Formula, Symmetry, Case, Method, Remark, Result
RuSi, Pm-3m, "in shear on (112) along [-1-11], other stresses relaxed", r²SCAN, -, strain energy at 1.4% shear strain 1.0 meV/atom; strain energy at 3.5% shear strain 6.2 meV/atom; strain energy at 7% shear strain 26.3 meV/atom; strain energy at 10.5% shear strain 60.8 meV/atom; strain energy at 14% shear strain 106.1 meV/atom
elemental ruthenium, P6_3/mmc, "ordered alloy with beryllium at a site fraction x = 1/16 on the ruthenium sublattice, neutral Ru15Be cell of symmetry P-6m2, in tension along [0001], other stresses relaxed", r²SCAN, "run without spin, though a magnetic state lies lower at the highest stress", stored elastic energy at 1% elongation 2.0 meV/atom; stored elastic energy at 2.5% elongation 12.3 meV/atom; stored elastic energy at 5% elongation 46.9 meV/atom; stored elastic energy at 7.5% elongation 99.3 meV/atom; stored elastic energy at 10% elongation 162.8 meV/atom; stored elastic energy at 12.5% elongation 229.1 meV/atom